According to HSE, a Si vacancy defect near the (001) Si/Si2N2O interface (0.9 Å into the Si from interface 2, at a site bonded to 1 N + 1 O + 2 Si) (remark: one site in one model; shallow levels aren't counted; the carrier is trapped on other atoms nearby; a broken-symmetry spin state) has an energetically favored charge state with EF at the VBM of silicon of 1 e and a thermodynamically stable charge state for EF at the Si CBM of -1 e. At the HSE level, a vacant O site with H introduced at the defect near the boundary between HfO2 and (001)-oriented Si (2.7 Å from the upper (001) face of Si, interface 1, into amorphous HfO2) (remark: one site in one model; shallow levels aren't counted; the passivant doesn't stay bonded at the defect; a nearby site is lower; a lower state of another sort isn't counted; includes a wider rearrangement of the stack; its depth differs with its charge) shows an energetically favored charge state with EF at the VBM of silicon of 3 e and a thermodynamically stable charge state for EF at the Si CBM of 1 e. At the r²SCAN level, Au substituting for Si near the interface between Si4O5N2 and Si(001) (3.4 Å on the silicon side of interface no. 1) (remark: one site in one model; shallow levels aren't counted) shows an energetically favored charge state with EF at the VBM of silicon of 0.00 e and a thermodynamically stable charge state for EF at the Si CBM of -1 e. According to TASK, interstitial O near the interface of SiO2 on Si(001) (model 2) (5.7 Å into the amorphous SiO2 from interface 2, bonded to 1 O + 1 Si at charge 0, bonded to 2 Si at charge -2) (remark: one site in one model; shallow levels aren't counted) has an energetically favored charge state with EF at the VBM of silicon of 0.00 e and a thermodynamically stable charge state for EF at the Si CBM of -2 e.